DFT results

crystal, symmetry, system, theory, remark, result
SrBi2O4, C2/m, "Ca substituting for Sr, 1 in 4", HSE06+D3(BJ), -, calculated maximum bandgap in the neighbourhood of the Fermi energy 3.749 eV; calculated energy gap between occupied and unoccupied states 3.749 eV
V2MoCo, Fm-3m, -, DFT (PBEsol), -, "near-Fermi-level density of states (DOS, window half-width ≈ 0.4 eV) 1.069 states/eV per atom; spin polarisation near the Fermi level 23.67 %; largest atomic spin magnetic moment 0.708 μB"
Al3CuTi2, R-3m, "neutral titanium antisite on the copper site (Ti(Cu)), supercell size: 48 atoms, reference: pure elements", BEEF-vdW, doubtful: it includes the strain energy of another functional's geometry, ΔE_f 1.2 eV
NiHf6Te2, P31m, "selenium dopant on a tellurium site (Se(Te)), 1/6 substitution", DFT (PBEsol), -, substitution energy -0.6 eV
IrCrTi2, P4/mmm, -, MACE-MPA-0 (machine-learned potential), -, formation energy per atom -0.5 eV/atom
La2Pd3ZnGe4, C222, "Cu substituting for Ge (site 2 of 3), 1 in 12", DFT (PBEsol), -, "near-Fermi-level density of states (DOS, window half-width ≈ 0.4 eV) 0.431 states/eV per atom"
2H-WS2, -, "tellurium dopant on a tungsten site (Te(W)), 1/8 substitution", r2SCAN+D3(BJ), -, substitution energy 6.5 eV
Pd3La3Ge (010) surface, Imm2, slab thickness = 4.3 Å, DFT (PBEsol), -, WF 3.2 eV